Simulation summary

1. CdAlAsTe (R3m): PBEsol (remark: without LO-TO splitting) top zone-centre optical mode 314 1/cm
2. MoW₂TaAs₄ (Amm2): PET-MAD-S 1.6 (machine-learned potential) (remark: without LO-TO splitting) top zone-centre optical mode 277 1/cm
3. stannite Cu2HgSiTe4 (I-42m): r²SCAN (remark: without LO-TO splitting) top zone-centre optical mode 350 1/cm
4. NbAsS (Immm), +3% [001] uniaxial strain: SevenNet-0 (machine-learned potential) (remark: without LO-TO splitting) top zone-centre optical mode 297 1/cm